Calculated properties

hybrid DFT (HSE06) gives a Fe-for-Zr substitution in monoclinic zirconium oxide (P2<sub>1</sub>/c) (charge -1, spin 5/2, about C1 symmetry, nucleus: O with 3 Zr at 2.13 to 2.24 Å and 1 Fe at 2.17 Å, 2.17 Å from the atom with the most spin) a principal ¹⁷O hyperfine value (smallest in size) of -5.08 MHz, a principal ¹⁷O hyperfine value (middle in size) of -5.79 MHz, a principal ¹⁷O hyperfine value (largest in size) of -13.1 MHz and a core-polarization part of the isotropic ¹⁷O hyperfine coupling of 2.00 MHz. DFT (r2SCAN) gives a Ga atom (neighbours O at 1.86, 1.91 and 1.91 Å; H at 1.95 Å; nearest metal Ga at 2.96 Å; 1.69 Å from the defect) with the most spin in its sphere at an O vacancy holding one H (charge 0; as H on metal; the missing O was bonded to 3 Ga; nearest metals Ga at 1.7 Å, Ga at 2.2 Å, Ga at 2.3 Å, Zn at 3.2 Å and Ga at 3.5 Å) in a-GaZnO (Ga:Zn = 5:1) (remark: a learned potential made the glass; this form is never the stable one in HSE06) a net s spin on the atom (in its PAW sphere) of 0.137 electrons, a net p spin on the atom (in its PAW sphere) of 0.095 electrons and a net d spin on the atom (in its PAW sphere) of 0.004 electrons.